Calculated properties

1. zinc-blende GaAs (F-43m), Cu on Ga's site next to a vacancy of As, charge +1, atom: As with 1 Cu at 2.30 Å and 3 Ga at 2.41 to 2.44 Å, 2.3 Å from the defect: DFT-r2SCAN ground-state q_Bader(As) -0.60 e, defect-induced change in the Bader charge on arsenic 0.07 e
2. R3m InGaZnO4 with 11.1% of the Zn atoms replaced by Sb (1.4×10²¹ cm⁻³), host crystal with unmixed Ga and Zn layers at its undoped r2SCAN lattice constants, regularly spaced neutral dopants on sites with mirror symmetry only, without spin-orbit effects: LAK on r²SCAN geometries (remark: the same calculation in HSE06 missed its lab check; another form is close in energy, and other methods may prefer it) Moss–Burstein shift from rigid-band filling of the pure host to the same electron concentration 1.323 eV, electron optical mass (pristine host, rigid-band model, same carrier concentration) 0.466 m0, unscreened plasma frequency ħω_p (rigid-band model of the undoped host, same electron density) 2.01 eV
3. zircon-type HfO4Si, Hf-site Sr: DD-RSH-CAM nearest-neighbour Sr–O distance, charge state 0 2.25 Å, Sr displacement from the ideal lattice site, charge state 0 0.20 Å, nearest-neighbour Sr–O distance, charge state -1 2.26 Å, Sr displacement from the ideal lattice site, charge state -1 0.09 Å, nearest-neighbour Sr–O distance, charge state -2 2.31 Å, Sr displacement from the ideal lattice site, charge state -2 0.00 Å
4. 4H-CSi (#186), C-site S complexed with a F interstitial, 4H polytype, charge -1, on the C site with 4 Si at 1.88 to 1.90 Å, atom: Si with 3 C at 1.85 to 1.86 Å, 1 S at 2.30 Å and 3 Si at 2.53 to 2.55 Å, 2.3 Å from the defect: PBEsol ΔSCF on r²SCAN geometries (remark: such values missed their lab check; the frozen core may make Si's shifts 10 to 20% too large) Si 2p binding energy shift with respect to the corresponding site in the pristine bulk -1.04 eV, Si 2p XPS chemical shift vs. the mean of all silicon sites in the defect-free crystal -1.06 eV
5. amorphous SiO2 with 4.1 OH/nm², reaction O-H* + O-TiBr3* → (O)2TiBr2* + HBr (later ligand exchange; following O-H* + TiBr4 → O-TiBr3* + HBr; the grafted Ti is bonded to one O and one OH of the surface), in-plane supercell area 1.45 nm²: transition-state theory on ωB97M-V//r²SCAN+rVV10 (remark: r2SCAN+rVV10 missed its lab check on barriers; one patch of a glass that a learned potential made) log10 of the rate constant in s⁻¹ at 100 °C 3.2, log10 of the rate constant in s⁻¹ at 200 °C 5.1, log10 of the rate constant in s⁻¹ at 300 °C 6.3, log10 of the rate constant in s⁻¹ at 400 °C 7.1
6. heavily doped AlAs (F-43m) with 3.12% substitution of Al by Cd ([Cd] = 6.8×10²⁰ cm⁻³), periodically doped with neutral impurities, r2SCAN cell parameters from before doping, excluding SOC: DFT-r2SCAN (remark: not checked against measurements) change in VBM energy due to doping, with the host atom cores as reference 0.142 eV, band-unfolding weight of the VBM state 82 %, proportion of the VBM wavefunction residing on Cd 5.2 %, dopant-induced CB edge shift (host-core reference) 0.056 eV, conduction-band-edge spectral weight after doping 98 %, Cd character at the bottom of the conduction band 1.4 %
7. zinc-blende SZn (#216), Co interstitial: r²SCAN with HSE06 band edges (remark: a lower state may be missing) maximum stable charge state 2 e
8. scission of surface-bound SiF(CH3)3 into surface-bound SiF(CH3)2 and CH3 on W(110): RPBE//rev-vdW-DF2 (remark: not checked against measurements) reaction energy with each species adsorbed separately -0.51 eV
9. the gas-phase protolysis BBr2F + HF → BBrF2 + HBr: PBE0-D3(BJ)//ωB97X-D3(BJ) ΔH of reaction at 298 K -71.5 kJ/mol
10. clean (001)-oriented monoclinic HfO2 surface, surface Hf atom (bonded to 4 O, and to 5 C of the adsorbate; 0.7 Å below the adsorbate-free surface's top heavy atom) beside intact adsorbed Ru(EtCp)2, adsorbed at an areal density of 0.95/nm²: HSE06 ΔSCF on r²SCAN+rVV10 geometries (remark: its lab check passed, but had no case like this; the surface is metastable, as it has a lower form; partly dissociated, with a bond stretched by over 18%; its calibration, in a metal, may not carry over; a bond of the surface opens; less sure for a transition metal in a compound) Hf 4f7/2 binding energy (referenced to the vacuum level of the adsorbate-free surface, calibrated to one measured line) 21.82 eV
11. bare Pd(111), F atom (bonded to 3 Pd of the surface; one of 2 alike) of reacted XeF2 (split into Xe (on Pd) and 2 × F (on Pd)), coverage 0.95 per nm²: PBEsol ΔSCF on r²SCAN+rVV10 geometries (remark: not checked against measurements; other products may be lower) F 1s binding energy shift relative to F bonded to Xe in gas-phase XeF2 (work function of the adsorbate-free surface added) -3.89 eV
12. reaction Ti(C6H6)2(g) + (CH3)2NNH2(g) → TiN(s) + 2 C6H6(g) + HN(CH3)2(g) + 1/2 H2(g): optB88-vdW//rev-vdW-DF2 (remark: this method missed its lab check, putting depositions too far uphill) ZPE-uncorrected reaction energy (electronic energies only) -4.55 eV, Gibbs free energy of reaction at 200 °C and 1 bar partial pressure of each gas -5.60 eV, Gibbs free energy of reaction at 300 °C and 1 bar partial pressure of each gas -5.79 eV, Gibbs free energy of reaction at 400 °C and 1 bar partial pressure of each gas -5.98 eV